cubic AgCd(110) surface (Pm-3m), film 14.1 angstroms in thickness
functional: PBEsol
surface energy γ: 0.9 J m-2

monoclinic ordered HgSe0.2Te0.8(010) surface (Cm), film 4.6 angstroms in thickness
functional: r2SCAN
surface energy γ: 0.1 J m-2

rhombohedral Y2NiZnO6(11-20) surface (R-3), film 8.1 angstroms in thickness
functional: HSE06
surface energy γ: 1.2 J m-2

tetragonal Co4NiAl5(110) surface (P4/mmm), film 8.0 angstroms in thickness
functional: HISS
remark: doubtful: it includes the strain energy of another functional's geometry
surface energy γ: 2.4 J m-2

Ni3Sn (P63/mmc), (10-10) surface, 4.5 Å film
functional: HSE06
remark: doubtful: it includes the strain energy of another functional's geometry
surface energy γ: 1.5 J m-2

BaAs3 (P21/c), (010) surface, 15.7 Å film
functional: PBEsol
surface energy γ: 0.5 J m-2

orthorhombic Fe5As(010) surface (Cmmm), film 11.8 angstroms in thickness
functional: r2SCAN
remark: doubtful
surface energy γ: 2.7 J m-2

tetragonal Y2PtIn(110) surface (P4/mmm), film 7.5 angstroms in thickness
functional: HISS
remark: doubtful: it includes the strain energy of another functional's geometry
surface energy γ: 1.1 J m-2

tetragonal MnFe2Ni3(100) surface (P4/nmm), film 7.0 angstroms in thickness
functional: r2SCAN
surface energy γ: 2.2 J m-2

rhombohedral HfZr2MoC4(11-20) surface (R3m), film 6.5 angstroms in thickness
functional: PBEsol
surface energy γ: 3.2 J m-2

cubic Fr2WBr6(111) surface (Fm-3m), film 18.5 angstroms in thickness
functional: r2SCAN+rVV10
surface energy γ: 0.2 J m-2

orthorhombic TaNiB(001) surface (Cmcm), film 4.6 angstroms in thickness
functional: PBEsol
surface energy γ: 3.5 J m-2

tetragonal BaCaSb(100) surface (P4/nmm), film 12.3 angstroms in thickness
functional: r2SCAN+SOC
surface energy γ: 0.4 J m-2

LaFe2AlO6 (Imm2), (100) surface, 11.1 Å film
functional: HSE06
surface energy γ: 1.1 J m-2

Nb3WMo2 (Imma), (001) surface, 13.6 Å film
functional: r2SCAN+SOC
remark: doubtful: it includes the strain energy of another functional's geometry
surface energy γ: 2.9 J m-2

ZrTaO4 (P21/c), (001) surface, 10.5 Å film
functional: r2SCAN
surface energy γ: 1.2 J m-2